DFT results

At the r²SCAN+rVV10 level, the ligand transfer F* + HI → I* + HF, which hands I to a top Zr atom (originally bonded to 5 F and 3 O) on fluorinated (-111) surface of monoclinic ZrO2 with 18.0 F atoms per nm² (periodic surface cell, 1.33 nm² in area) (remark: this method missed its lab check on barriers; a lower path may exist; the starting site has a lower form; the surface is metastable, as it has a lower form) shows an activation barrier (from the adsorbed state) of 0.89 eV, a transition-state energy (relative to the separated reactants) of 0.50 eV, a reverse barrier (from the adsorbed products) of 0.34 eV and an overall barrier (largest rise from any state to a later one, desorption included) of 0.96 eV.
According to r²SCAN+rVV10, the ligand transfer F* + AlCl(CH3)2 → CH3* + AlFCl(CH3), which hands CH3 to the added Al atom (originally bonded to 5 F; already with 2 CH3 in place of as many F) on α-AlF3 (01-12) surface with one additional AlF3 unit on it (periodic surface cell, 1.92 nm² in area) (remark: this method missed its lab check on barriers; a higher saddle may lie on the way) has an activation barrier (from the adsorbed state) of 1.71 eV and a transition-state energy (relative to the separated reactants) of -0.58 eV.
According to HSE06-D3(BJ)//r²SCAN+rVV10, the reaction O-Hf(NEtMe)3* → O-HfH(NEtMe)2* + MeN=CHMe (β-hydride elimination; following O-H* + Hf(NEtMe)4 → O-Hf(NEtMe)3* + HNEtMe; the grafted Hf is bonded to one O and one OH of the surface) on α-cristobalite SiO2(101) with 4.9 single Si-OH groups per nm² (slab model with a 1.63 nm² lateral cell) (remark: not checked against measurements; the saddle may be that of another motion) has an activation barrier of 1.77 eV, a reverse barrier (from the adsorbed products) of 0.45 eV and an overall barrier (largest rise from any state to a later one, desorption included) of 2.24 eV.
According to r²SCAN+rVV10, the reaction RuO3(OH)* + H2 → RuHO2(OH)2* on TiN(111), with a full layer of O in the places of the next N, and H on one O in three, carrying the product of O-H* + RuO4 → O* and (RuO4·H)* (0.93 nm² cell) (remark: not checked against measurements; a structure isn't fully relaxed; includes a rearrangement of the surface; the adsorbed molecule has a nearly broken bond; the reference surface relaxed to a lower form) has an activation barrier (from the adsorbed state) of 1.09 eV.
At the ωB97M-V//r²SCAN+rVV10 with a CCSD(T) cluster correction level, the reaction H2(g) + Cl* → H* + HCl(g) (exchange with a surface group; the two bonds swap partners) at a surface Ge atom on chlorine-terminated Ge(110) surface (slab model with a 1.36 nm² lateral cell) (remark: not checked against measurements; a higher saddle may lie on the way; includes the strain of a crowded layer) shows an activation barrier (from the adsorbed state) of 2.13 eV, a transition-state energy (relative to the separated reactants) of 2.07 eV and a reverse barrier (from the adsorbed products) of 2.18 eV.
At the RPBE//r²SCAN+rVV10 level, the etch step (*Si)Ge(OH)3 + H2O(g) → *SiH + Ge(OH)4(g) (H2O breaking the last Ge-Si back bond; once the site has reacted with 2 H2O) on Si0.5Ge0.5(100)-(2×1), with one H on each dimer atom (at the Ge that starts bonded to O at 1.78, O at 1.79, O at 1.80 and Si at 2.39 Å, whose 2.39 Å bond breaks, 1.22 nm² cell) (remark: r2SCAN+rVV10 missed its lab check on barriers; a higher saddle may lie on the way; one random arrangement of the alloy; the saddle covers only part of the step) shows an activation barrier (from the adsorbed state) of 1.84 eV and a transition-state energy (relative to the separated reactants) of 1.67 eV.
According to r²SCAN+rVV10, the reaction H* + H* → H2(g) (recombinative desorption) at neighbouring atoms of two dimers in one row (Si-H and Si-H) on otherwise clean Si(001)-2×1, calculated in a cell of four dimers (slab model with a 1.18 nm² lateral cell) (remark: this method missed its lab check on barriers; a bare dimer is flat rather than buckled in some state; a state with two lone dangling bonds may have a lower, spin-polarized form; an unconfirmed saddle) has an activation barrier of 2.26 eV and a reverse barrier (from the adsorbed products) of 0.13 eV.
At the RPBE//r²SCAN+rVV10 level, the ligand transfer O* + CCl4 → O-CCl3* + Cl*, which hands Cl to a top Ga atom (originally bonded to 3 O) on clean (010)-oriented β-Ga2O3 slab (periodic surface cell, 1.37 nm² in area) (remark: not checked against measurements; its electronic state is in doubt; the path was followed in a higher electronic state; the surface is metastable, as it has a lower form) shows an activation barrier (from the adsorbed state) of 0.34 eV, a transition-state energy (relative to the separated reactants) of 0.61 eV, a reverse barrier of 2.72 eV and an overall barrier (largest rise from any state to a later one) of 0.61 eV.
At the r²SCAN+rVV10 level, the reaction CHO2* → H* + CO2 at a full inhibitor layer of HCOOH (bound by HCOOH → CHO2* + ½ H2; 7.6 per nm²) on bare Ru(0001) (1.57 nm² cell) (remark: this method missed its lab check on layers' densities and losses; a higher saddle may lie on the way) shows an activation barrier of 0.95 eV.
At the r²SCAN+rVV10 level, the reaction Al (second layer) + Si (top layer) → Al (top layer) + Si (second layer) (direct exchange between the top two layers; the two bonded atoms swap places directly, with no adatom or vacancy to help) on adsorbate-free Si(001)-(2×1) (slab model with a 2.36 nm² lateral cell) (remark: not checked against measurements) shows an activation barrier of 1.52 eV and a reverse barrier (from an intermediate) of 1.91 eV.
According to ωB97M-V//r²SCAN+rVV10, the reaction N-AlCl2* + H → N-AlCl* + HCl (ligand's removal by a hydrogen atom; following N-H* + AlCl3 → N-AlCl2* + HCl; the grafted Al is bonded to one N and two NH2 of the surface) on AlN(10-10) with Al-NH2 and N-H surface groups, one on each top Al and N atom (slab model with a 0.93 nm² lateral cell) (remark: not checked against measurements) has an activation barrier (from the adsorbed state) of 1.09 eV, a transition-state energy (relative to the separated reactants) of 1.12 eV, a reverse barrier (from the adsorbed products) of 0.17 eV and an overall barrier (largest rise from any state to a later one, desorption included) of 1.12 eV.
According to r²SCAN+rVV10, the reaction BuSH → SBu* + H* (by S-H scission; BuSH = butanethiol) on bare (0001) face of cobalt (0.84 nm² of surface per supercell) (remark: this method missed its lab check on barriers) has an activation barrier (from the adsorbed state) of 0.26 eV and a transition-state energy (relative to the separated reactants) of -1.35 eV.
According to ωB97M-V//r²SCAN+rVV10, the reaction BuNH2 → C4H10N* + H* (by N-H scission; BuNH2 = butylamine) on amorphous HfO2 surface bearing 6.7 OH groups per nm² (1.19 nm² of surface per supercell) (remark: r2SCAN+rVV10 missed its lab check on barriers; a lower path may exist; one patch of a glass that a learned potential made) has an activation barrier (from the adsorbed state) of 1.33 eV and a transition-state energy (relative to the separated reactants) of -0.24 eV.
According to r²SCAN+rVV10, the etch step CF4(g) → CF3 (on 1 Ni) + F (on 1 Si) (CF4 breaking its C-F bond) on NiSi (bare (010) surface, Pnma, b = shortest axis) (periodic surface cell, 1.13 nm² in area) (remark: not checked against measurements; the surface is metastable, as it has a lower form) has an activation barrier (from the adsorbed state) of 1.16 eV, a transition-state energy (relative to the separated reactants) of 0.97 eV, a reverse barrier of 2.74 eV and an overall barrier (largest rise from any state to a later one) of 1.16 eV.
At the rev-vdW-DF2//r²SCAN+rVV10 level, the reaction Hf(NEtMe)4 → Hf(NEtMe)3* + NEtMe* (Hf(NEtMe)4 = tetrakis(ethylmethylamido)hafnium) on clean amorphous Al2O3 (1.11 nm² of surface per supercell) (remark: r2SCAN+rVV10 missed its lab check on barriers; an unconfirmed saddle; crowded by its periodic images; includes a rearrangement of the surface; one patch of a glass that a learned potential made) shows an activation barrier (from the adsorbed state) of 1.11 eV.
According to ωB97M-V//r²SCAN+rVV10, the reaction HfCl3* → HfCl2* + Cl* (further dissociation; following HfCl4 → HfCl3* + Cl*; the grafted Hf is bonded to three O of the surface) on clean (101) facet of anatase TiO2 (slab model with a 1.16 nm² lateral cell) (remark: not checked against measurements) has an activation barrier of 0.11 eV and a reverse barrier of 0.00 eV.
At the rev-vdW-DF2//r²SCAN+rVV10 level, the etch step *PtCl + *Cl → PtCl2(g) (the Pt is an adatom, and takes Cl from the terrace) on Pt(111) with 5.6×10¹⁴ Cl/cm² on its terrace (periodic surface cell, 1.07 nm² in area) (remark: not checked against measurements; its electronic state is in doubt; the saddle may be that of another motion) shows an activation barrier of 0.09 eV and a reverse barrier (from the adsorbed products) of 0.20 eV.
At the rev-vdW-DF2//r²SCAN+rVV10 level, the etch step *ReCl3 + *Cl → ReCl4(g) (the Re is an adatom, and takes Cl from the terrace) on Re(0001) with 5.7×10¹⁴ Cl/cm² on its terrace (periodic surface cell, 1.05 nm² in area) (remark: not checked against measurements) shows an activation barrier of 0.18 eV and a reverse barrier (from the adsorbed products) of 0.16 eV.
According to HSE06-D3(BJ)//r²SCAN+rVV10 with a ωB97M-V cluster correction, the reaction H* + H* → H2(g) (recombinative desorption) at the two atoms of one dimer (Si-H and Si-H) on Si0.25Ge0.75(001)-2×1:H (slab model with a 2.51 nm² lateral cell) (remark: r2SCAN+rVV10 missed its lab check on barriers; one random arrangement of the alloy) has an activation barrier of 2.84 eV and a reverse barrier (from the adsorbed products) of 0.65 eV.
At the rev-vdW-DF2//r²SCAN+rVV10 level, the reaction Mo(C6H6)* + H2 → MoH(C6H6)* + H* (with that H on an atom that held the fragment, with further changes of bonds) on amorphous Si3N4 with 4.3 NH2 and 4.3 NH per nm², carrying the product of Mo(C6H6)2 → Mo(C6H6)* + C6H6 (1.16 nm² of surface per supercell) (remark: not checked against measurements; a lower path may exist; includes a rearrangement of the surface; its edge-sharing tetrahedra may be unusually reactive; one patch of a glass that a learned potential made; the adsorbed molecule has a nearly broken bond; the precursor's own reaction is doubtful; the slab has a lower form) shows an activation barrier (from the adsorbed state) of 1.29 eV.
According to optB88-vdW//r²SCAN+rVV10, the reaction C4H11OSi* → CH3* + C3H8OSi* at a full inhibitor layer of methoxytrimethylsilane (bound by SiMe3(OMe) → SiC4H11O* + ½ H2; 2.7 per nm²) on bare (110) face of tungsten (1.48 nm² of surface per supercell) (remark: r2SCAN+rVV10 missed its lab check on layers' densities and losses; other bonds change too; some of the layer's molecules broke further as it was packed) has an activation barrier of 1.11 eV.
At the rev-vdW-DF2//r²SCAN+rVV10 level, the reaction O-H* + SiMe2(NMe2)2 → O-SiMe2(NMe2)* + HNMe2 (SiMe2(NMe2)2 = bis(dimethylamino)dimethylsilane) on model native oxide of Cu: Cu2O(100), bridging OH coverage 5.6 per nm² (1.43 nm² of surface per supercell) (remark: r2SCAN+rVV10 missed its lab check on barriers) shows an activation barrier (from the adsorbed state) of 0.84 eV and a transition-state energy (relative to the separated reactants) of -0.03 eV.
At the ωB97M-V//r²SCAN+rVV10 level, the reaction C3H8(g) → CH(CH3)2* + H* (dissociative adsorption; CH(CH3)2 goes to the Si atom and H to the C atom) at an atom of a step's edge and a top atom bonded to it (bare C and bare Si) on H-covered 4H-SiC(0001) with bilayer steps, apart from the reacting sites (slab model with a 2.62 nm² lateral cell) (remark: r2SCAN+rVV10 missed its lab check on barriers) shows an activation barrier (from the adsorbed state) of 1.27 eV, a transition-state energy (relative to the separated reactants) of 0.82 eV, a reverse barrier of 3.69 eV and an overall barrier (largest rise from any state to a later one) of 1.27 eV.
At the HSE06-D3(BJ)//r²SCAN+rVV10 level, the etch step *TiF + HF(g) → *TiF-F + H (on 1 O) (HF splitting its H-F bond; once the site has reacted with 1 HF) on clean tetragonal SrTiO3(001) with TiO2 as the outermost layer (periodic surface cell, 1.21 nm² in area) (remark: not checked against measurements; a barrierless path may exist; a higher saddle may lie on the way; a lower path may exist; a surface atom is also pulled from its site) shows an activation barrier (from the adsorbed state) of 1.10 eV, a transition-state energy (relative to the separated reactants) of 0.16 eV and a reverse barrier of 1.01 eV.
According to HSE06-D3(BJ)//r²SCAN+rVV10, the reaction aniline → NHPh* + H* (by N-H scission) on amorphous WO3 surface bearing 4.1 OH groups per square nanometer, a model of the native oxide on W metal (1.46 nm² of surface per supercell) (remark: r2SCAN+rVV10 missed its lab check on barriers; one patch of a glass that a learned potential made) has an activation barrier (from the adsorbed state) of 1.67 eV and a transition-state energy (relative to the separated reactants) of 0.56 eV.